First-principles data

## Y3NiRh2 (P-3m1)
r2SCAN, from the Fermi surface results
⟨ħω_p⟩: 5.22 eV

## BaCuAsSe3 (No. 147)
r2SCAN+rVV10 results
enthalpy of formation: -0.8 eV/atom

## GaAlTe2 (R3m), temperature: 600, bands: hse06, carriers: electrons, doping: 19
perturbation theory (r2SCAN) results
high-frequency dielectric constant used as input to AMSET: 7.8

## TlAgAl2Si2O8 (No. 146)
r2SCAN results
incompressibility: 43 GPa

## K6O (No. 164), (11-23) face
r2SCAN results
surface energy γ: 0.1 J/m²

## SrY2Te3 (No. 194)
r2SCAN results
crystallographic density D_x: 5.64 g/cm³
energy relative to competing phases: 58 meV per atom
E_coh: 4.47 eV/atom
DOS(E_F): 0.49 per eV per atom

## AgBi2InS5 (C2/m)
r2SCAN results
incompressibility: 48 GPa

## HfZrWC3 (No. 156)
PBEsol results
atomic volume: 12 A^3/atom

## LiLu2AgMg8S12 (No. 10)
r2SCAN results
net magnetic moment μ: 0.0 Bohr magnetons per atom

## ordered Hf0.25Ti0.75P (No. 156)
r2SCAN results
incompressibility: 145 GPa

## Ir5Ta9O30 (No. 5)
r2SCANh results
calculated electronic band gap E_g with SOC included: 2.17 eV
crystallographic density D_x: 10.19 g/cm³
energy relative to competing phases: 152 meV per atom

## UNi3 (P63/mmc)
r2SCAN results
charge-current spin polarization P_j (majority spin positive): 21 %
ω_p,min over all directions: 1.98 eV
plasma frequency maximized over polarization directions: 2.90 eV
resistivity × mean free path (ρλ): 17.1 10⁻¹⁶ Ω m²
resistivity × electron MFP, best axis: 11.4 10⁻¹⁶ Ω m²
product of bulk resistivity and mean free path along the least favourable axis: 22.7 10⁻¹⁶ Ω m²